Computed values

At the PET-MAD-S 1.6 (machine-learned potential) level, In12C2PN3 in P1 shows a modulus of rigidity (Hill average) of 27.62 GPa, a VRH-averaged elastic modulus E of 74.00 GPa, a maximum phonon frequency at Γ (simulation cell) of 467.6 cm-1, a mixing energy relative to In6CN2 and In6CP2 in the C2/m structure of 23.75 meV per atom, a νH of 0.339 and a vL (polycrystal) of 3.918 km s⁻¹.
At the EAM (force field) level, TiNi4Cu3 in #139 shows a modulus of rigidity (Hill average) of 59.59 GPa, a VRH-averaged elastic modulus E of 155.7 GPa, a single-crystal elastic constant C11 of 175.4 GPa, a single-crystal elastic constant C12 of 108.9 GPa, a single-crystal elastic constant C13 of 114.3 GPa and a single-crystal elastic constant C33 of 178.2 GPa.